First-principles data

Formula & Symmetry & System & Method & Remark & Phonon frequency (below which 50% of the heat is carried) [THz] & Phonon mean free path (below which 50% of the heat is carried) [nm] \\
\hline
cubic BAs & - & Y replacing B (Y$_{B}$), neutral, off-site Y, vacancy–interstitial-like, defect concentration 1×10²⁰ cm⁻³, 300 K, RTA & r2SCAN + T-matrix and Boltzmann transport & this method missed its lab check & 1.6 & 1100 \\
B4 ZnO & - & Nb replacing Zn (Nb$_{Zn}$), defect charge +3, conc. 1E20 cm-3, temp. 300 K, relaxation-time approx., w/o free-carrier scattering & HSE06 (partly with r2SCAN force constants) + T-matrix and Boltzmann transport & the same calculation in r2SCAN missed its lab check on dopants that give free carriers; the defect's scattering is probably a little low; the change in the bonds probably reaches beyond the atoms calculated & 1.5 & 180 \\
bixbyite In$_2$O$_3$ & #206 & interstitial Fe atom (Fe$_{i}$), within the relaxation time approximation at 300 K, 1 × 10^20 defects per cm^3, each with charge +2 and 4 unpaired electrons, no scattering by free carriers & HSE06 (partly with r2SCAN force constants) + T-matrix and Boltzmann transport & the same calculation in r2SCAN missed its lab check on dopants that give free carriers; the defect's scattering is probably a little low; leaves out scattering by the defect's spin or reorientation; may not be converged in the phonon mesh; rough, as an atom is too loosely held to be harmonic; rough, as it relaxed to another structure than r2SCAN's; that move may be an artifact of one k-point & 1.3 & 55 \\
3C-SiC & #216 & Sc replacing C (Sc$_{C}$), q = +1, Sc relaxed off-site to a vacancy–interstitial-like geometry, no electron–phonon scattering, defect density 1e20 cm⁻³, T = 300 K, relaxation time approximation & PBEsol (partly with r2SCAN force constants) + T-matrix and Boltzmann transport & the same calculation in r2SCAN missed its lab check on dopants that give free carriers; the defect's scattering is probably a little low; may not be converged in the phonon mesh; from a small supercell, whose images affect the defect strongly & 1.8 & 2600 \\
c-BN & - & interstitial Mg atom (Mg$_{i}$), defect charge +2, conc. 1E20 cm-3, temp. 300 K, relaxation-time approx., w/o free-carrier scattering & HSE06 (partly with r2SCAN force constants) + T-matrix and Boltzmann transport & the same calculation in r2SCAN missed its lab check on dopants that give free carriers; the defect's scattering is probably a little low; from a small supercell, whose images affect the defect strongly & 4.9 & 920 \\
MgO & #225 & Na replacing Mg (Na$_{Mg}$), defect charge -1, conc. 1E20 cm-3, temp. 300 K, relaxation-time approx., w/o free-carrier scattering & PBEsol (partly with r2SCAN force constants) + T-matrix and Boltzmann transport & the same calculation in r2SCAN missed its lab check on dopants that give free carriers; the defect's scattering is probably a little low & 6.2 & 38 \\
cubic diamond (C) & - & interstitial Ti atom (Ti$_{i}$), defect charge q = 0, n$_{def}$ = 1 × 10^20 cm^-3, T = 300 K, RTA solution & r2SCAN + T-matrix and Boltzmann transport & this method missed its lab check & 4.4 & 2000 \\
wurtzite GaN & P63mc & In on Ga's site, neutral, 1e20 defects/cm³, 300 K, relaxation-time approximation & PBEsol (partly with r2SCAN force constants) + T-matrix and Boltzmann transport & the same calculation in r2SCAN missed its lab check & 2.3 & 570 \\
zinc-blende GeSi & F-43m & Ru on Si's site, ordered model, neutral, 1e20 defects/cm³, 300 K, relaxation-time approximation & PBEsol (partly with r2SCAN force constants) + T-matrix and Boltzmann transport & the same calculation in r2SCAN missed its lab check; from a small supercell, whose images affect the defect strongly; the real, disordered material conducts heat much less well & 1.3 & 720 \\
baddeleyite-type HfO$_2$ & - & Al replacing Hf (Al$_{Hf}$), defect charge +1, conc. 1E20 cm-3, temp. 300 K, relaxation-time approx., w/o free-carrier scattering & HSE06 (partly with r2SCAN force constants) + T-matrix and Boltzmann transport & the same calculation in r2SCAN missed its lab check on dopants that give free carriers; the defect's scattering is probably a little low; the host's anharmonic force constants fit less well than usual; rough, as a distortion around the defect is nearly unstable & 2.3 & 22 \\
α-Ga2O3 & R-3c & N on O's site, charge -1, no free-carrier scattering, 1e20 defects/cm³, 300 K, relaxation-time approximation & HSE06 (partly with r2SCAN force constants) + T-matrix and Boltzmann transport & the same calculation in r2SCAN missed its lab check on dopants that give free carriers; the defect's scattering is probably a little low & 2.6 & 60 \\
alpha-Al$_2$O$_3$ & - & F replacing O (F$_{O}$), q = -1, F relaxed off-site to a vacancy–interstitial-like geometry, no electron–phonon scattering, defect density 1e20 cm⁻³, T = 300 K, relaxation time approximation & PBEsol (partly with r2SCAN force constants) + T-matrix and Boltzmann transport & the same calculation in r2SCAN missed its lab check on dopants that give free carriers; the defect's scattering is probably a little low & 5.1 & 30 \\
diamond cubic Si & Fd-3m & Y on Si's site, charge -1, Y relaxed off the site, no free-carrier scattering, 1e20 defects/cm³, 300 K, relaxation-time approximation & PBEsol (partly with r2SCAN force constants) + T-matrix and Boltzmann transport & the same calculation in r2SCAN missed its lab check on dopants that give free carriers; from a small supercell, whose images affect the defect strongly; rough, as it relaxed to another structure than r2SCAN's; that move may be an artifact of one k-point; rough, as its distortion may be an artifact of one k-point & 0.97 & 2000 \\
ZnInGaO$_4$ & #160 & Ge replacing Zn (Ge$_{Zn}$), modeled as ordered, q = +2 defects at 1E20/cm³, 300 K, single-mode relaxation-time approximation, no phonon scattering by electrons or holes & r2SCAN + T-matrix and Boltzmann transport & this method missed its lab check on dopants that give free carriers; the defect's scattering is probably a little low; the real, disordered material conducts heat much less well & 1.5 & 230 \\
zinc-blende InAs & #216 & Si replacing In (Si$_{In}$), defect charge +1, conc. 1E20 cm-3, temp. 300 K, relaxation-time approx., w/o free-carrier scattering & HSE06 (partly with r2SCAN force constants) + T-matrix and Boltzmann transport & the same calculation in r2SCAN missed its lab check on dopants that give free carriers; the defect's scattering is probably a little low & 1.0 & 440 \\
wurtzite AlN & #186 & interstitial Zn atom (Zn$_{i}$), defect charge q = 0, n$_{def}$ = 1 × 10^20 cm^-3, T = 300 K, RTA solution & PBEsol (partly with r2SCAN force constants) + T-matrix and Boltzmann transport & the same calculation in r2SCAN missed its lab check & 4.1 & 100 \\